Computed values

Crystal; Case; Functional; Remark; O K-edge NEXAFS onset shift referenced to the same atom without the defect [eV]; O K-edge XAS centroid shift vs. the same atom in the defect-free structure [eV]
amorphous InGaZnO4 (a-InGaZnO4); "O atom (neighbours Ga at 1.86 Å (which has 4 O), Ga at 1.88 Å (4 O), In at 2.20 Å (5 O); 2.41 Å from the defect) at an O vacancy (charge +2; the missing O was bonded to 2 Ga and 1 Zn; nearest metals Ga at 1.6 Å, Zn at 1.9 Å, Zn at 2.5 Å, Ga at 2.8 Å and Zn at 3.1 Å)"; r2SCAN with a full core hole; "such values missed their lab check; a learned potential made the glass; includes a lasting rearrangement of the glass"; 1.02; 0.31